At the SevenNet-l3i5 (machine-learned potential) level, monoclinic BaCu2Ge (space group #12) shows a bulk modulus of 54 GPa. According to SevenNet-l3i5 (machine-learned potential), trigonal Co2CuTi3 (space group #164) has a bulk modulus of 140 GPa. According to SevenNet-0 (machine-learned potential), orthorhombic ordered ZrIrSi0.5Ge0.5 (space group #31) has a bulk modulus of 174 GPa. At the HSE06+D3(BJ) level, monoclinic Ga2SeTe4 (space group #12) shows a bulk modulus of 29 GPa. At the DFT (PBEsol) level, hexagonal Ga2PdPtTi2 (space group #187) shows a bulk modulus of 170 GPa. According to PET-OMat-S (machine-learned potential), ZnCdIn2Ga2Se4Te4 (space group C2) has a bulk modulus of 27 GPa. At the DFT (PBEsol) level, orthorhombic HfS4Sr2 (space group #55) shows a bulk modulus of 57 GPa. According to DFT (PBEsol), Ta5Mo (space group P4/mmm) has a bulk modulus of 219 GPa.